Computed values

compound	space group	system	functional	remark	cleavage energy Ecl [J m⁻²]
SnZnSe2	R3m	sheet, 2 layers	r²SCAN+D3(BJ)	-	0.37
Zn2PBr	P3m1	2D sheet, 3L	PBEsol+D3(BJ)	-	0.53
bulk Janus 3R-MoSSe	-	2D sheet, 1-layer-thick film	DFT-LDA	-	0.34
YCl	R-3m	sheet, 1 layer	rev-vdW-DF2	-	0.23
ordered FeS0.5Se0.5	P21/m	2D sheet, 2L	rVV10	doubtful	0.48
CuSnO2	P4mm	2D sheet, 1-layer-thick film	PBE+D3(BJ)	-	0.36
BiSbSe3	R3m	2D sheet, 1-layer-thick film	PBEsol+D3(BJ)	-	0.71
WMoS2Se2	Cm	sheet, 1 layer	PBE+D3(BJ)	-	0.54
CdPSe3	R-3	2D sheet, 2L	r²SCAN+D3(BJ)	-	0.29
Sn2GeSe6	C2/m	2D sheet, 2L	r²SCAN+D3(BJ)	-	0.30
indium(III) bromide	C2/m	2D sheet, 1-layer-thick film	DFT-LDA	doubtful: it includes the strain energy of another functional's geometry	0.20
InSbSeTe2	R3m	2D sheet, 2L	DFT-LDA	-	0.26
α-germanium selenide	-	2D sheet, 2L	DFT-LDA	-	0.46
tantalum disulfide	R-3m	2D sheet, 3L	optB88-vdW	doubtful: it includes the strain energy of another functional's geometry	0.39
In3Ga3Se5Te	Cm	2D sheet, 2L	PBE+D3(BJ)	-	0.33
In6Se5S	Cm	2D sheet, 2L	PBE+D3(BJ)	-	0.32
InSb3Te6	Cm	sheet, 2 layers	PBE+D3(BJ)	-	0.48
α-silver(II) fluoride	-	2D sheet, 2L	rev-vdW-DF2	-	0.53
SnGeS2Se2	Pm	2D sheet, 2L	PBE+D3(BJ)	-	0.37
ZrTe5	Cmcm	sheet, 1 layer	MACE-MPA-0+D3(BJ) (machine-learned potential)	-	0.42
GeSb2S2Te2	R3m	2D sheet, 1-layer-thick film	rev-vdW-DF2	-	0.34
chromium thiophosphate	C2/m	2D sheet, 2L	rev-vdW-DF2	-	0.31
beta-indium monoselenide	-	2D sheet, 1-layer-thick film	PBE+D3(BJ)	-	0.29
beta-gallium selenide	P63/mmc	2D sheet, 2L	r²SCAN+D3(BJ)	-	0.26
rhombohedral antimony selenide	-	2D sheet, 3L	SevenNet-l3i5+D3(BJ) (machine-learned potential)	-	0.45
ordered Sn0.5Ge0.5S2	P2/m	2D sheet, 3L	PET-MAD-S 1.6+D3(BJ) (machine-learned potential)	-	0.34
BiSb7Te12	R3m	sheet, 1 layer	PET-OMat-S+D3(BJ) (machine-learned potential)	-	0.39
2H-molybdenum ditelluride	P63/mmc	2D sheet, 3L	DFT-LDA	-	0.24
boron arsenide	P63/mmc	2D sheet, 1-layer-thick film	rev-vdW-DF2	-	0.30
WMo3O12	Amm2	sheet, 1 layer	DFT-LDA	-	0.47
In2O2ClBr	Pmm2	2D sheet, 1-layer-thick film	PBE+D3(BJ)	-	0.22
ordered GaTe0.5Se0.5	P3m1	2D sheet, 1-layer-thick film	PET-MAD-S 1.6+D3(BJ) (machine-learned potential)	-	0.29